## amorphous InGaZnO4 of low density (4.75 g/cm³), metal with a share of the trapped electrons at an O vacancy holding one H (charge -1; with two electrons trapped on metals)
LAK ΔSCF on r²SCAN geometries results
remark: not checked against measurements; a learned potential made the glass; some sites may ionize in a larger cell; some sites aren't minima in HSE06; some sites include a lasting rearrangement of the glass; most sites are probably less stable than at charge +1
site-to-site variation (1σ) in the In 3d core-level shift across the 26 sites where the atom in question is In: 0.44 eV

## MoO2Cl2* → MoO2Cl* + Cl* on Mo(110) precovered with 3.6 C2H5/nm², 1.12 nm² cell
harmonic transition-state theory on optB88-vdW//rev-vdW-DF2 results
remark: the same calculation in rev-vdW-DF2 missed its lab check on clean surfaces' barriers; no saddle, and the path may rise further; may be too fast, as any rise to the separated fragments isn't counted
log10 of the reactive sticking probability at 300 °C, assuming no blocking by the layer: 0.0

## gas-phase dissociative ionization e⁻ + Ir(acac)(CO)2 → Ir(CO)2 + acac⁺ (rearranged) + 2 e⁻, acac: acetylacetonato
ωB97M-V//ωB97X-D3(BJ) results
remark: not checked against measurements
thermodynamic threshold (T = 0 K): 12.64 eV

## single Ir atom on free-standing monolayer 1H-MoS2 with a V_MoS3 vacancy complex (one Mo and three neighbouring S, cut from the upper face)
rev-vdW-DF2 on r²SCAN+rVV10 geometries results
remark: not checked against measurements; the top is a crossing of two electronic states; leaving the opening costs more
crossing barrier from the upper face to the lower face, with the landed adatom as initial state: 0.01 eV
Ea for penetration of the sheet from below, from the landing site: 0.04 eV